compound & symmetry & method & Wannier-Mott exciton binding energy [eV] & a_exc (Wannier-Mott) [Å] \\
\hline
Al₂ZnS₄ & P2₁ & the Wannier-Mott model (on r2SCAN's masses and permittivity) & 0.171 & 8.8 \\